Computed values

SbB3O6 (C2) | DFT-r2SCAN | shear modulus: 40 GPa | E: 98 GPa
Rb₂CrF₅ (Pnma) | r2SCAN+rVV10 | shear modulus: 25 GPa | E: 63 GPa
Mn₃FeAl₄ (I4/mmm) | DFT-r2SCAN | shear modulus: 77 GPa | E: 185 GPa
Zr₂Ni₂Be₁₅ (R-3m) | DFT-r2SCAN | shear modulus: 121 GPa | E: 281 GPa